Simulation summary

According to GGA-PBEsol, NiPt₂Fe (space group #123) ((110)-plane biaxial strain: +2%) (remark: doubtful) has a density of states N(E) averaged over approximately EF ± 0.2 eV of 0.822 states/eV per atom and a mean Fermi speed of 3.323 10⁵ m/s.
At the GGA-PBE level, a nanosheet of indium monosulfide (+0.8% in-plane uniaxial strain perpendicular to the shortest lattice vector) shows an E_vac − E_CBM of 4.7 eV.
At the PET-OMat-S (machine-learned potential) level, Fe2Co3Ni2 (space group I4mm) shows a Hill shear modulus of 64.03 GPa, a VRH Young's modulus of 170.6 GPa, a second-order elastic constant C11 of 311.9 GPa, a second-order elastic constant C12 of 59.38 GPa, a second-order elastic constant C13 of 133.2 GPa and a second-order elastic constant C33 of 253.1 GPa.
According to r²SCAN, BST50 (space group #99) ((001)-plane biaxial strain: +1.6%) has a calculated band gap Eg of 2.2 eV. Experimentally, Ba0.5Sr0.5TiO3 (alloy, Pm-3m) has an optical gap of 3.2 eV (film, spin-coated at 8000 rpm on Si, annealed at 850 C, Tauc plot from reflectance).
According to PET-OMat-S (machine-learned potential), GeHf2N4 (space group P21/m) has a frequency of the lowest Γ-point optical mode (negative values denote imaginary frequencies) of -131.4 cm-1.
According to HSE06@PBE, Mo₂SSe₃ (space group #164) ((0001)-plane biaxial strain: -0.75%) has a calculated smallest valence-to-conduction band gap at the same k-point of 1.937 eV.
At the PW91 level, lead sulfate (space group #31) (remark: doubtful) shows a directionally averaged hole effective mass (harmonic mean) of 0.814 m₀.
According to GGA-PBE, a nanosheet of WSeTe (+1% in-plane biaxial strain) (remark: without LO-TO splitting) has a highest-frequency Γ mode without LO–TO splitting of 270 cm-1.
According to GGA-PBE, GaIn₂Sb₃ (space group #119) (remark: doubtful) has a second-order elastic constant C44 of 26.89 GPa, a VRH Poisson's ratio of 0.277, a theoretical Vickers hardness (Hv, empirical model) of 3.086 GPa, a longitudinal sound speed in the polycrystalline material of 3.513 km s⁻¹, a transverse sound velocity vt of the polycrystalline aggregate of 1.952 km s⁻¹ and a Debye characteristic temperature from elastic data of 199.2 K.
According to SevenNet-l3i5 (machine-learned potential), NbTiC₂ (space group #123) ((001)-plane biaxial strain: +4.5%) has a cell volume per atom of 12 A^3/atom.
According to HSE, Al₃CrO₆ (space group #146) has a maximum spin magnetic moment on a single atom of 2.873 μB.
According to LDA, Cd₃S₂Se (space group #8) ((100)-plane biaxial strain: -2.25%) has a directionally averaged hole effective mass (harmonic mean) of 0.220 m₀, a strain energy per atom of 5.745 meV atom⁻¹ and a half-trace of the in-plane stress tensor (compression negative) of -1.612 GPa.
At the LAK level, cubic perovskite cesium lead bromide (uniaxial ε_[110] = +3%, ε⊥ = 0) shows a calculated smallest valence-to-conduction band gap at the same k-point of 2.420 eV.
At the GGA-PBE level, Ru₃Sr₂BaO₉ (space group #65) ((100)-plane biaxial strain: -4.5%) (remark: doubtful) shows a magnetization M of 0.2 μB/atom.
According to GFN1-xTB (tight binding), fluorite-type cobalt disilicide ((110)-plane biaxial strain: -1.5%) has a frequency of the lowest Γ-point optical mode (negative values denote imaginary frequencies) of 306.5 cm-1.
At the MACE-MPA-0 (machine-learned potential) level, ZnCdO₂ (space group #8) (-4.5% equibiaxial strain in (001), other strain components zero) shows a strain energy per atom of 45.27 meV atom⁻¹ and a half-trace of the in-plane stress tensor (compression negative) of -12.14 GPa.
At the r²SCAN level, InY₃N₄ (space group #139) shows a cell volume per atom of 14 A^3/atom.
According to GGA-PBE, YLa₃O₆ (space group #148) ((0001)-plane biaxial strain: -2%) has a cell volume per atom of 17 A^3/atom.
According to rev-vdW-DF2, GeSnBr₂I₂ (space group #160) (uniaxial [11̄00] strain of -2.4%) has a cell volume per atom of 34 A^3/atom.
At the PET-OMAD-S (machine-learned potential) level, Al₂InAsP₂ (space group #8) shows a bulk modulus B of 72 GPa.
According to PBE+D2, Mo₂S₃Se (space group #156) (uniaxial [0001] strain of -1%) has an average electron effective mass of 0.56 m₀.
According to GGA-PBEsol, wurtzite aluminum antimonide ((0001)-plane biaxial strain: +1.6%) has a lattice strain Δd/d0 of the (0001) planes of -0.761 %.
According to SCAN, WMo3S4Se4 (space group Pm) has an average electron effective mass of 0.68 m₀.
According to revPBE, HfWO₄ (space group #65) has a formation energy of -2.4 eV per atom.